r²SCAN gives KPb2CuF8 [P-1] a calculated E_g (direct) of 0.48 eV and a calculated E_g^SOC of 0.47 eV. r²SCAN predicts that SrIrPdGa2 [P4/nmm] has an imaginary part of the interband dielectric function at 3 eV of 7.0 and an imaginary part of the interband dielectric function at 5 eV of 4.2. r²SCAN gives MoCrRh6 [P4/mmm] a resistivity–mean free path product along the worst axis of 7.79 ×10⁻¹⁶ Ω m² and a spin polarization of the current of 7 %. r²SCAN gives Ag12Au6Al [R-3] a shortest Au–Al bond length of 2.70 angstrom, a shortest Ag–Au bond length of 2.80 angstrom and an Ag–Ag nearest-neighbor distance of 2.81 angstrom. HSE06 predicts that TiRuAl2 [F-43m] has a calculated E_gap of 0.86 eV. r²SCAN predicts that NbRhIn [Immm] has an imaginary part of the interband dielectric function at 3 eV of 17 and an imaginary part of the interband dielectric function at 5 eV of 11. r²SCAN gives K3LiIrO4 [C2/c] a lithium electric field gradient (V_zz) of -0.103 ×10²¹ V/m², a quadrupole asymmetry parameter for lithium of 0.66, a Li quadrupolar coupling constant C_Q (absolute value) of 0.100 MHz and a frequency of the uppermost Li NQR line of 0.053 MHz. r²SCAN gives TaNbGe2As2 [P4mm] a plasma frequency of 2.46 eV, a root-mean-square Fermi velocity of 3.59 ×10⁵ m/s, a resistivity–mean free path product (ρλ) of 32.8 ×10⁻¹⁶ Ω m², a minimum plasma energy ħω_p of 2.21 eV, a plasma frequency along the direction where it is highest of 2.57 eV and a ρ_0λ along the best axis of 28.9 ×10⁻¹⁶ Ω m².